1. cubic AgCu7 (#225): EAM (force field) Hill shear modulus 20.91 GPa, Hill Young's modulus E_H 59.07 GPa, elastic stiffness constant C11 121.5 GPa, elastic stiffness constant C12 108.6 GPa, elastic stiffness constant C44 43.50 GPa, Poisson's ratio ν_H in the Hill approximation 0.413
2. trigonal C3NbWZr (#156): MS2 mean atomic volume 11.3 Å^3/atom